First-principles data

hydroxylated anatase TiO2 (001) facet with 4.7 singly coordinated OH groups per nm², C atom (in C4H13N2Si; bonded to 3 H and N; 2.2 Å above the adsorbate-free surface's top heavy atom) of the adsorbed product of the step O-H* + SiH(NMe2)3 → O-SiH(NMe2)2* + HNMe2, areal coverage of 0.78 per square nanometer by r2SCAN+rVV10 (remark: the real surface's full reconstruction is left out; the product may have lower forms) → length of the shortest carbon–hydrogen bond 1.09 Å, longest C–H bond length 1.10 Å, C–N bond length 1.45 Å
bare alpha-Al2O3 (0001), C atom (bonded to 3 H and N; one of 4 alike) of intact adsorbed SiH2(NMe2)2, areal coverage of 0.73 per square nanometer by r2SCAN+rVV10 (remark: partly dissociated, with a bond stretched by over 18%; a bond of the surface opens) → length of the shortest carbon–hydrogen bond 1.09 Å, longest C–H bond length 1.10 Å, C–N bond length 1.47 Å, z − z(top heavy atom of the adsorbate-free surface) 3.0 Å
Ru(0001), with a quarter layer of O in hcp hollows (2×2), C atom (bonded to 3 H and C, and to Ru of the surface) of intact adsorbed Mo(NtBu)2(NMe2)2, coverage 0.57 per nm² by r2SCAN+rVV10 → length of the shortest carbon–hydrogen bond 1.09 Å, longest C–H bond length 1.11 Å, C–C bond length 1.52 Å, d(C–Ru_surf) 2.49 Å, z − z(top heavy atom of the adsorbate-free surface) 1.3 Å
clean (10-10) surface of AlN, C atom (bonded to 3 H and C; 2.5 Å above the adsorbate-free surface's top heavy atom) of intact adsorbed AlEt3, areal coverage of 1.08 per square nanometer by r2SCAN+rVV10 (remark: partly dissociated, with a bond stretched by over 18%; at best metastable, as a reacted form is lower) → length of the shortest carbon–hydrogen bond 1.09 Å, longest C–H bond length 1.10 Å, C–C bond length 1.54 Å